According to rSCAN, Mg$_2$ZnO$_3$ (space group P$\bar{3}$m1, no. 164) (-2% (0001) biaxial strain) has a calculated smallest direct gap of 4.332 eV.